ordered KMg0.5Zn0.5F3 in Fm-3m, No. 225 by PBEsol → transverse speed of sound in a polycrystal 3.355 km/s, elastic Debye temperature 472.7 K
Fe2 O6 Sc1 Ti1 in R3, No. 146 by MACE-MPA-0 (machine-learned potential) (remark: not the ground state) → transverse speed of sound in a polycrystal 3.175 km/s, elastic Debye temperature 475.5 K
ordered Si1.5Ge0.5As2O in P1, No. 1 by MACE-MPA-0 (machine-learned potential) → transverse speed of sound in a polycrystal 2.557 km/s, elastic Debye temperature 301.9 K
C6 Ge2 Pb1 Si3 in P31m, No. 157 by MACE-MPA-0 (machine-learned potential) → transverse speed of sound in a polycrystal 4.244 km/s, elastic Debye temperature 603.4 K
ordered Si0.625Ge0.375 in P-43m, No. 215 by PBEsol → transverse speed of sound in a polycrystal 4.032 km/s, elastic Debye temperature 480.8 K
Ge3 S1 Te2 in Cm, No. 8 by PBEsol → transverse speed of sound in a polycrystal 2.316 km/s, elastic Debye temperature 265.4 K
In4SbP3 in P-43m by PBEsol (remark: doubtful) → transverse speed of sound in a polycrystal 1.964 km/s, elastic Debye temperature 217.6 K
Fe5 Ni1 in Cmmm, No. 65 by PBE → transverse speed of sound in a polycrystal 3.016 km/s, elastic Debye temperature 443.1 K
Cu1 Ga1 S1 Se1 in Cc, No. 9 by PBEsol → transverse speed of sound in a polycrystal 2.578 km/s, elastic Debye temperature 317.2 K
C2 Cr1 Hf4 N4 Ti1 in Amm2, No. 38 by PET-OMat-S (machine-learned potential) → transverse speed of sound in a polycrystal 3.763 km/s, elastic Debye temperature 552.7 K
BPS2O2 in C2 by PBEsol → transverse speed of sound in a polycrystal 4.101 km/s, elastic Debye temperature 545.4 K
C2 N1 Ta6 in P312, No. 149 by PET-MAD-S 1.6 (machine-learned potential) → transverse speed of sound in a polycrystal 2.927 km/s, elastic Debye temperature 406.9 K
Ca3 Ge1 Si5 in R3, No. 146 by PET-OMat-S (machine-learned potential) → transverse speed of sound in a polycrystal 3.575 km/s, elastic Debye temperature 422.6 K
ordered LiTa0.75Nb0.25O3 in R3, No. 146 by MACE-MPA-0 (machine-learned potential) → transverse speed of sound in a polycrystal 3.421 km/s, elastic Debye temperature 508.2 K
SrCaMg4 in P63mc by PET-MAD-S 1.6 (machine-learned potential) → transverse speed of sound in a polycrystal 2.944 km/s, elastic Debye temperature 310.9 K
Cd1 Pb1 Se2 in Pmn21, No. 31 by PBEsol → transverse speed of sound in a polycrystal 1.501 km/s, elastic Debye temperature 169.0 K